DFT results

Within optB88-vdW//rev-vdW-DF2, the surface step cyclo[CH(SiCl)CHCHCHCH]* → (Cp)* + SiCl* on the Si-terminated C54-TiSi$_2$(111) surface (remark: the same calculation in rev-vdW-DF2 missed its lab check) is found to have an energy barrier for the surface reaction from the adsorbed initial state of 0.77 eV.
WOF* dissociation to WF* + O* at the (110) surface of tungsten was studied in RPBE//rev-vdW-DF2, where its energy barrier for the surface reaction from the adsorbed initial state equals 0.94 eV.
breakdown of Ru(PF$_2$)(PF$_3$)$_2$ already adsorbed on ruthenium (0001) into Ru(PF$_2$)(PF$_3$)* and PF$_3$* was studied in rev-vdW-DF2 (remark: this method missed its lab check; an earlier saddle may be higher), where its energy barrier for the surface reaction from the adsorbed initial state equals 0.37 eV.
Within RPBE//rev-vdW-DF2, Al–Me-amd bond scission in Al(Me-amd)Cl2* to AlCl2* + Me-amd* on the Al/Rh-terminated RhAl(110) slab (Me-amd: N,N'-dimethylacetamidinate) is found to have an energy barrier for the surface reaction from the adsorbed initial state of 0.04 eV and an apparent activation barrier, referenced to the gas-phase reactant of 0.13 eV.
Within optB88-vdW//rev-vdW-DF2, the reaction HI* → H* + I* on N-terminated ε-TaN(10-11) (remark: the same calculation in rev-vdW-DF2 missed its lab check) is found to have an energy barrier for the surface reaction from the adsorbed initial state of 0.20 eV and an apparent activation barrier, referenced to the gas-phase reactant of -0.95 eV.
the elementary step C$_2$H$_6$_ad → 2 CH$_3$_ad on Al-terminated Al$_3$Ti(110) was studied in r2SCAN+rVV10//rev-vdW-DF2 (remark: the same calculation in rev-vdW-DF2 missed its lab check), where its energy barrier for the surface reaction from the adsorbed initial state equals 2.81 eV and its apparent activation barrier, referenced to the gas-phase reactant equals 2.61 eV.
cleavage of hydrogen from surface-bound CH$_2$OH, with CHOH and H both staying adsorbed, on Mo$_5$Si$_3$(110) terminated by silicon was studied in r2SCAN+rVV10//rev-vdW-DF2 (remark: the same calculation in rev-vdW-DF2 missed its lab check; the barrier may be too low, as DFT didn't follow the whole path), where its energy barrier for the surface reaction from the adsorbed initial state equals 0.71 eV.
the reaction AlH2(Cp)* → AlH2* + (Cp)* on Al-terminated Al3Ta(110) was studied in RPBE//rev-vdW-DF2, where its energy barrier for the surface reaction from the adsorbed initial state equals 0.92 eV and its apparent activation barrier, referenced to the gas-phase reactant equals -0.64 eV.